At the HISS level, the (010) surface of TlHClBr (Cm) (12.5 Å film) (remark: doubtful: it includes the strain energy of another functional's geometry) shows a surface formation energy of 0.05 J m⁻². According to HISS, the (0001) surface of ZrZn3 (P63/mmc) (4.3 Å film) (remark: doubtful: it includes the strain energy of another functional's geometry) has a surface formation energy of 1.44 J m⁻². At the r²SCAN level, the (001) surface of Sr2Rh3Sb4 (Fmmm) (13.3 Å film) shows a surface formation energy of 0.21 J m⁻². At the vdW-DF2 level, the (10-10) surface of ScGaAl2O6 (P-3m1) (10.9 Å film) (remark: doubtful: it includes the strain energy of another functional's geometry) shows a surface formation energy of 1.26 J m⁻². According to HSE, the (11-20) face of GaPbIO6 (P312) (t_film = 10.3 Å) has a surface formation energy of 0.94 J m⁻². At the r2SCAN+SOC level, the (11-20) surface of YbZn2As2 (P-3m1) (8.3 Å film) (remark: doubtful: it includes the strain energy of another functional's geometry) shows a surface formation energy of 0.81 J m⁻². At the TM level, the (0001) face of PtAg (R-3m) (t_film = 9.4 Å) (remark: doubtful: it includes the strain energy of another functional's geometry) shows a surface formation energy of 1.37 J m⁻². At the r2SCAN+SOC level, the (001) face of Ag3Te2 (P-42_1m) (t_film = 5.1 Å) (remark: doubtful: it includes the strain energy of another functional's geometry) shows a surface formation energy of 0.26 J m⁻². According to GGA-PBEsol, the (11-20) face of RuCuZn2 (R-3m) (t_film = 13.4 Å) has a surface formation energy of 1.87 J m⁻². At the PET-OMat-S (machine-learned potential) level, the (100) face of MoGeSi (P4/nmm) (t_film = 3.4 Å) shows a surface formation energy of 1.77 J m⁻². According to DFT-LDA, the (11-20) face of ReB2-type RuB2 (P6_3/mmc) (t_film = 8.7 Å) (remark: doubtful: it includes the strain energy of another functional's geometry) has a surface formation energy of 3.14 J m⁻². According to GGA-PBEsol, the (100) face of Pd5Au2Zn2 (C2/m) (t_film = 11.2 Å) has a surface formation energy of 1.64 J m⁻². According to MS1, the (010) face of Ba4SiCl4 (C2/m) (t_film = 9.3 Å) (remark: doubtful: it includes the strain energy of another functional's geometry) has a surface formation energy of 0.39 J m⁻². According to GGA-PBEsol, the (010) face of ordered Mg0.2Hg0.8Te (R3m) (t_film = 6.9 Å) (remark: doubtful: the cell's symmetry or starting geometry may have kept it from a lower structure) has a surface formation energy of 0.23 J m⁻². According to BEEF-vdW, the (11-20) face of CsLaTe2 (R-3m) (t_film = 14.1 Å) (remark: doubtful: it includes the strain energy of another functional's geometry) has a surface formation energy of 0.42 J m⁻². According to MACE-MPA-0 (machine-learned potential), the (10-10) surface of FeCo5 (P-62m) (11.1 Å film) has a surface formation energy of 2.57 J m⁻².